Simulation summary

## α-cristobalite SiO2(101) with 4.9 single silanols per nm², band of the Si-O stretch of OH bonded to Si (mixed with the bend of OH bonded to Si; motion of the slab's own bonds; the higher in wavenumber of 2 such; 5 modes per cell) at the reacting site before the step B-O-H* + HfCl4 → B-O-HfCl3* + HCl (earlier: BCl3 binds at O-H and loses Cl as HCl, then H2O replaces the grafted group's Cl with OH, releasing HCl (twice)), 1.6 nm² cell
PBEsol results
remark: such values missed their lab check in r2SCAN+rVV10
intensity-weighted ⟨ν̃_harm⟩: 945 cm-1

## aminated monoclinic HfO2(001) with 3.8 bridging NH2 and 3.8 bridging OH per nm², band of the bend of OH bonded to two Hf (the 3rd highest in wavenumber of 3 such; 2 modes per cell) at the reacting site after the step N-H* + HfCl4 → N-HfCl3* + HCl, cell area 1.1 nm²
r2SCAN+rVV10 results
remark: such values missed their lab check in r2SCAN+rVV10; the product may have lower forms
intensity-weighted ⟨ν̃_harm⟩: 875 cm-1
harmonic frequency with H replaced by D: 641 cm-1

## amorphous InGaZnO4 surface model (OH coverage = 6.9 nm⁻²), band of the symmetric Si-O stretch of O bonded to Ga and Si (mixed with the Ga-O stretch of O bonded to Ga and Si; one mode per cell) at the reacting site after the step O-H* + O-SiH2(NEt2)* → (O)2SiH2* + HNEt2 (earlier: SiH2(NEt2)2 binds at O-H and loses NEt2 as HNEt2), cell area 1.2 nm²
r2SCAN+rVV10 results
remark: such values missed their lab check in r2SCAN+rVV10; one small patch, and a learned potential made the glass; the product may have lower forms
harmonic frequency ω: 957 cm-1
harmonic frequency with H replaced by D: 954 cm-1

## gallium mononitride (GaN), complex formed by the nitrogen self-interstitial and the nitrogen self-interstitial (N_i–N_i), charge 0, C1 symmetry, local vibrational mode: the 2nd highest of 7 found about its light atoms, mainly a stretch of N-N
HSE06 at r2SCAN's lattice results
harmonic frequency ω: 1252 cm-1

## rhombohedral lanthanum aluminium oxide (R-3c), complex formed by magnesium substituting for aluminum and the hydrogen interstitial (Mg_Al–H_i), charge -2, C1 symmetry, local vibrational mode: the 2nd highest of 3
PBEsol at r2SCAN's lattice results
remark: may depend on the cell's size and k-points
harmonic frequency ω: 1071 cm-1

## hydroxylated (0001) surface of α-Al2O3 at a bridging OH coverage of 15.3 nm⁻², band of the Al-O stretch of OH bonded to two Al and Ru (2 modes per cell) at the reacting site after the step O-H* + Ru(EtCp)2 → O-Ru(EtCp)* + EtCpH, cell area 1.4 nm²
PBEsol results
remark: such values missed their lab check in r2SCAN+rVV10; the product may have lower forms; less sure, as it couples to atoms that were held
intensity-weighted ⟨ν̃_harm⟩: 637 cm-1

## diamond-cubic Ge (Fd-3m), N on Ge's site next to Sn on Ge's site, at the measured lattice, charge 0, C3v symmetry, local vibrational mode: the 2nd highest of 2, 2-fold degenerate
PBEsol results
harmonic vibrational frequency (64-site supercell, single k-point): 371 cm-1

## β-Si3N4(0001) surface terminated with 6.0 NH2 and 6.0 NH per nm², band of the rock of NH2 bonded to Si (one mode per cell) at the reacting site before the step N-HfCl3* + N2H4 → N-HfCl2(NHNH2)* + HCl (earlier: HfCl4 binds at N-H and loses Cl as HCl), cell area 1.5 nm²
r2SCAN+rVV10 results
remark: such values missed their lab check in r2SCAN+rVV10; less sure, as it couples to atoms that were held
harmonic frequency ω: 811 cm-1
harmonic frequency with H replaced by D: 687 cm-1

## Ir(111) surface with a (2×2) overlayer of O in fcc hollows at 0.25 ML coverage, band of the C-C stretch of CH bonded to two C and Ru (mixed with the bend of CH bonded to two C and Ru; C-C stretch of CH2 bonded to two C; the 3rd highest in wavenumber of 4 such; one mode per cell) at the reacting site after the step Ru(EtCp)2 → C14H17Ru* + H* (Ru(EtCp)2 dissociates at a C-H bond of an ethyl's CH3), cell area 1.0 nm²
r2SCAN+rVV10 results
remark: such values missed their lab check in r2SCAN+rVV10; the product may have lower forms
harmonic frequency ω: 1234 cm-1

## Mo(110) (clean), band of the up-and-down vibration of H bonded to three Mo (mixed with the in-plane vibration of H bonded to three Mo; one mode per cell) at the reacting site after the step SiHMe3 → SiMe3* + H*, cell area 1.1 nm²
rev-vdW-DF2 results
remark: such values missed their lab check in r2SCAN+rVV10; the product may have lower forms
harmonic frequency ω: 1235 cm-1

## CuAu-type InGaAs2, complex formed by silicon substituting for indium and the hydrogen interstitial (Si_In–H_i), In and Ga in alternate (001) planes (the real alloy is mostly random), charge 0, Cs symmetry, local vibrational mode: the 3rd highest of 5, a bend or wag of H across its bond to Si
r2SCAN results
harmonic frequency ω: 817 cm-1
harmonic vibrational frequency (64-site supercell, single k-point): 825 cm-1
harmonic wavenumber with deuterium substituted for the hydrogen atom of the defect: 584 cm-1

## clean GaAs(110), band of the antisymmetric C-H stretch of CH3 bonded to N (the lower in wavenumber of 2 such; 2 modes per cell) at the reacting site after the step SiMe3(NMe2) → SiMe3* + NMe2*, cell area 1.4 nm²
rev-vdW-DF2 results
remark: the product may have lower forms
intensity-weighted ⟨ν̃_harm⟩: 2862 cm-1

## hydroxylated monoclinic ZrO2(-111), with 4.5 bridging OH per nm², band of the rock of CH3 bonded to Si (mixed with the antisymmetric Si-C stretch of CH3 bonded to Si; the lower in wavenumber of 2 such; 2 modes per cell) at the reacting site after the step O-H* + SiMe3(NMe2) → O-SiMe3* + HNMe2, 1.3 nm² cell
r2SCAN+rVV10 results
remark: such values missed their lab check in r2SCAN+rVV10; the product may have lower forms
intensity-weighted ⟨ν̃_harm⟩: 757 cm-1
harmonic frequency with H replaced by D: 620 cm-1

## Ru(0001) (clean), band of the bend of CH bonded to two C and Ru (mixed with the C-C stretch of CH bonded to two C and Ru; the highest in wavenumber of 6 such; 2 modes per cell) at the reacting site before the step C5H5* + H* → CpH (earlier: CpH dissociates at a bond to H), cell area 1.0 nm²
r2SCAN+rVV10 results
remark: such values missed their lab check in r2SCAN+rVV10
intensity-weighted ⟨ν̃_harm⟩: 1375 cm-1
harmonic frequency with H replaced by D: 1260 cm-1

## bare InP(110), band of the antisymmetric Hf-Cl stretch of Cl bonded to Hf and In (one mode per cell) at the reacting site after the step HfCl4 → HfCl3* + Cl*, 1.5 nm² cell
r2SCAN+rVV10 results
remark: noisy force constants; the product may have lower forms
harmonic frequency ω: 358 cm-1

## (NH2 + H)/Si(100)-(2×1) with one pair on every dimer and all pairs oriented alike along the row, band of the symmetric N-H stretch of NH2 bonded to Hf and Si (one mode per cell) at the reacting site after the step N-H* + Hf(NEtMe)4 → N-Hf(NEtMe)3* + HNEtMe, cell area 1.2 nm²
rev-vdW-DF2 results
remark: the product may have lower forms
harmonic frequency ω: 3283 cm-1

## clean InAs(110), band of the C-H stretch of CH3 bonded to N (the higher in wavenumber of 2 such; 2 modes per cell) at the reacting site after the step SiMe3(NMe2) → SiMe3* + NMe2*, cell area 1.6 nm²
r2SCAN+rVV10 results
remark: the product may have lower forms
intensity-weighted ⟨ν̃_harm⟩: 2939 cm-1
fundamental frequency in the Morse oscillator model: 2807 cm-1
harmonic frequency with H replaced by D: 2171 cm-1